Computed values

When a neutral Ti vacancy in a sheet of ZrTi2Sn2Se10 (30-atom cell) is calculated with r2SCAN, the largest local magnetic moment (spin contribution) is 0.287 μB.
We ran HISS on the (100) surface of Sr2CoPtO6 [I4/m] (7.9 Å film) and found that its largest local magnetic moment (spin contribution) is 2.792 μB.
When CoPdNi2(100) [I-4m2] (5.4 Å thick film) is calculated with PBEsol, the largest local magnetic moment (spin contribution) is 2.025 μB.
When B2 ScCo(110) (13.0 Å thick film) is calculated with HSE06, the largest local magnetic moment (spin contribution) is 1.664 μB.
We ran rev-vdW-DF2 on a 2D slab of MnBr2 (manganous bromide) [P63mc] (3-layer) and found that its largest local magnetic moment (spin contribution) is 4.405 μB, its MAE per atom (> 0 for easy axis) is 0.016 meV per atom, its MAE per unit area of the film (positive for easy axis) is 0.183 mJ/m² and its μ_orb of the most magnetic element is 0.011 μB.
We ran HSE06 on a (0001)-oriented slab of MnAu3 (ca. 9 Å thick) (remark: not the ground state) and found that its largest local magnetic moment (spin contribution) is 4.656 μB.
We ran HSE06 on a (001)-oriented surface of VOF (vanadium(III) oxyfluoride) [P41212] (9.1 Å thick film) and found that its largest local magnetic moment (spin contribution) is 1.648 μB.
When a sheet of Mo2VSe5Te [Cm] (2 layers) is calculated with HSE12s, the largest local magnetic moment (spin contribution) is 1.628 μB.
When LiAgMn2Zr2S8 [Imm2] is calculated with HSE06 (remark: not the ground state), the largest local magnetic moment (spin contribution) is 4.107 μB.
When MgCdCoAs2O8 [P1] is calculated with PBEsol+SOC, the largest local magnetic moment (spin contribution) is 2.567 μB and the maximum absolute local orbital moment is 0.151 μB.
When Sb substituting for Te in CsRbHgTe [F-43m] (1 in 8) is calculated with AM05 (remark: doubtful: differences from other cells or methods may come from unequal k-meshes, smearings or other settings), the largest local magnetic moment (spin contribution) is 0.276 μB.
We ran r2SCAN on SrVZnF6(11-20) [P312] (5.4 Å thick film) and found that its largest local magnetic moment (spin contribution) is 2.301 μB.
In the lab, RbMnCl3 (phase not stated) shows an ordered moment of 4.2 μB (for Mn, 4.2 K, from (102) magnetic line, neutron diffraction). We ran TASK on cubic perovskite rubidium trichloromanganate and found that its largest local magnetic moment (spin contribution) is 4.570 μB.
When a 2D slab of VPt3S2Se6 is calculated with mBEEF, the largest local magnetic moment (spin contribution) is 1.478 μB.
When GdMnO3 (gadolinium manganite) [Pnma] is calculated with HSE06 (remark: not the ground state), the largest local magnetic moment (spin contribution) is 6.942 μB.
When CsInVCl6 [P312] is calculated with PBEsol+SOC (remark: not the ground state), the largest local magnetic moment (spin contribution) is 2.520 μB and the maximum absolute local orbital moment is 0.038 μB.